Crystal  Space group  Theory  Average electron effective mass [mₑ]
BaCo2V2O8  I41/acd  r2SCAN+U  7.60
Y5CuW8O32  C2  r²SCAN  2.80
C28H36O2S4Si2  P-1  r2SCAN+rVV10  0.92
Ge3F8  P21/c  r2SCAN+rVV10  1.00
C10H12Cl2O4  P21/c  r2SCAN+rVV10  4.10
GdBi3O4Cl4  Pmm2  r2SCAN+rVV10  0.35
Np2O2Se  P-3m1  r²SCAN  1.50
C14H17FN2O2S  P21  r2SCAN+rVV10  7.00
CrOF  Cmcm  r2SCAN+U+rVV10  1.60
PbAc2Br8  C2/m  r2SCAN+rVV10  1.40
Dy5Ho3N8  R-3m  r²SCAN  0.18
Mg2CdBr6  P-31m  r2SCAN+rVV10  0.39